DFT results

According to r2SCAN+rVV10, initially clean cubic TaN(100) after adsorption of 20.8 Cl atoms per nm² (0.77 nm² cell) (remark: a rebuilt layer, which a real surface needn't reach; from a provisional projection; r2SCAN+rVV10's magnetism here may be an artefact; the slab may be too thin; the starting surface has a lower form) has an avg. Cl-Ta ICOHP (added Cl bonded to 2 Ta, ≥1 of them over 0.6 Å above it) of -3.58 eV and an avg. Cl-Ta ICOBI bond order (added Cl bonded to 2 Ta, ≥1 of them over 0.6 Å above it) of 0.47.